Calculations on ordered W₂.₅Mo₀.₅Al (space group P-4m2) with WC (remark: doubtful: it includes the strain energy of another functional's geometry) yield a ΔEf of -0.11 eV per atom.
Calculations on ScCu₂AlO₄ (space group P-3m1) with r2SCAN+D3(BJ)-ATM yield a ΔEf of -2.38 eV per atom.
With DFT-PBEsol, we obtain for AuCu₄In₂Sn (space group Pmm2) a ΔEf of 0.05 eV per atom.
With SG4, we obtain for HfGaGe (space group Imma) (remark: doubtful: it relaxed to a cell whose proportions differ from the given one's by over 8%) a ΔEf of -0.24 eV per atom.
Calculations on CdHgZn₅Te₇ (space group R3m) with N12 (remark: doubtful: it includes the strain energy of another functional's geometry) yield a ΔEf of -0.34 eV per atom.
With MACE-MPA-0 (machine-learned potential), we obtain for CsMg4As3 (space group P4/mmm) a ΔEf of -0.65 eV per atom.
With MS-PBEl, we obtain for NbRh₃Al₂ (space group P4/mmm) a ΔEf of -0.98 eV per atom.
With DFT-r2SCAN, we obtain for MgCd₂Zn₃Se₆ (space group Cm) a ΔEf of -0.90 eV per atom.
With DFT-PBEsol, we obtain for Li3HF2 (space group C2/c) a ΔEf of -2.12 eV per atom.
Calculations on LiHg₂TlSe₄ (space group I-42m) with AM05 (remark: doubtful: it includes the strain energy of another functional's geometry) yield a ΔEf of -0.41 eV per atom.
With DFT-r2SCAN, we obtain for Ir₄CuAl₃ (space group P4/mmm) a ΔEf of -0.76 eV per atom.
With RPA@r2SCAN, we obtain for LaPd₂Au (space group P4/mmm) a ΔEf of -0.69 eV per atom.